Compound & Symmetry & Method & Remark & Energy of mixing from InS and InSe in the R-3m structure [meV/atom] \\
\hline
ordered InSe0.75S0.25 & #6 & r2SCAN+rVV10 & doubtful: it includes the strain energy of another functional's geometry & 3.260 \\